{"compound": "reaction Ta(NH3)Cp(CO)3* → Ta(NH3)Cp(CO)2* + CO* on N-terminated ε-TaN(10-11)", "method": "optB88-vdW//rev-vdW-DF2", "remark": "this method puts whole depositions too far uphill; a bond is so stretched that an adsorbate may be little more than its pieces; a pose with a barely broken bond is lower", "reaction energy for separately adsorbed reactants and products [eV]": -1.14}
{"compound": "gas-phase dissociative electron attachment e⁻ + AsMe2(NEt2) → AsMe(NEt2)⁻ + CH3", "method": "r2SCAN-D4//ωB97X-D3(BJ)", "remark": "not checked against measurements", "0 K thermochemical threshold energy [eV]": 1.68}
{"compound": "Mo(N(CH₃)₂)4/Mo(110) with 14.3 nm⁻² of preadsorbed Zn", "system": "slab cell with a surface area of 1.75 nm²", "method": "rev-vdW-DF2", "longest Mo-N bond length in the adsorbate [angstrom]": 1.95, "C–N bond distance in the adsorbate [angstrom]": 1.46}
{"compound": "amorphous In-Ga mixed oxide with a molar In-to-Ga ratio of 1:5", "system": "O atom (bonded to 3 Ga; 3.19 Å from the defect) at an O vacancy holding two H (charge +2; as one H on metal and a hydroxyl; the missing O was bonded to 3 Ga; nearest metals Ga at 1.8 Å, Ga at 2.1 Å, Ga at 2.1 Å, Ga at 3.1 Å and Ga at 3.6 Å)", "method": "r2SCAN meta-GGA", "remark": "not checked against measurements; a learned potential made the glass; without the cell's charged background, about 0.2 eV higher per unit of positive charge; with the core hole its sign may differ", "initial-state contribution to the O 1s binding energy shift from the average over O atoms in the defect-free film [eV]": 0.59, "ΔE_B(O 1s, initial state) with respect to the same site in the defect-free cell [eV]": 0.45}
{"compound": "a free-standing (101) film of 6 cation layers cut from tetragonal (P42/nmc) HfO2", "system": "indexed on a 3.6 × 3.6 × 5.2 Å cell, bare, doped with 1 Ba for Hf and 1 O vacancy per 45 Å² cell, dopants in the middle layers", "method": "r2SCAN+rVV10", "remark": "not checked against measurements; includes the doped film's leaving its phase", "average bond-vector change from doping in the 1-from-surface cation layer, both-face mean [angstrom]": 0.51, "average bond-vector change from doping in the 2-from-surface cation layer, both-face mean [angstrom]": 0.54, "average bond-vector change from doping in the 3-from-surface cation layer, both-face mean [angstrom]": 0.55}
{"compound": "H₃PO₄-mediated Ge–O cleavage of Ge(OH)₃-OSiH₃ in water (cluster model for the oxide of SiGe)", "system": "4 additional explicit H₂O, etchant at 1 mol L⁻¹, associative reaction path", "method": "ωB97M-V/SMD//B3LYP-D4", "remark": "this method missed its lab check", "Gibbs free energy of activation ΔG‡ at 25 °C for the greatest climb from the reactants or any previously reached minimum [kJ/mol]": 49.3, "log10 of the Eyring rate constant per bond (s⁻¹) at 25 °C and 1 M etchant": 4.2, "log_10 of the second-order transition-state theory rate constant per bond in M⁻¹ s⁻¹ (25 °C, dilute limit)": 4.2}
{"compound": "bare Cu2O(111)", "system": "N atom (bonded to 2 C, and to Cu of the surface) of intact adsorbed pyridine, coverage 0.81 per nm²", "method": "r2SCAN ΔSCF on r2SCAN+rVV10 geometries", "remark": "not checked against measurements; another termination may be more stable; the surface is metastable, as it has a lower form; includes a rearrangement of the slab", "initial-state part of the N 1s shift (relative to N bonded to 2 C in gaseous pyridine) [eV]": 2.97}
{"compound": "ordered Hf₀.₅Zr₀.₅O₂", "space_group": "#7", "system": "Al-Ti pair (Al_{Zr}–Ti_{Hf}), polar orthorhombic phase, Hf and Zr in alternate (001) planes, charge -2, spin 1/2, about C1 symmetry, nucleus: O with 1 Al at 1.91 Å, 1 Hf at 2.06 Å and 1 Zr at 2.18 Å, 2.79 Å from the atom with the most spin", "method": "HSE06 hybrid DFT", "smallest-magnitude principal value of the ¹⁷O hyperfine tensor [MHz]": -2.15, "intermediate-magnitude principal value of the ¹⁷O hyperfine tensor [MHz]": -2.20, "¹⁷O A-tensor eigenvalue of largest magnitude [MHz]": -4.70, "core-polarisation term of the isotropic ¹⁷O HFCC [MHz]": 0.28}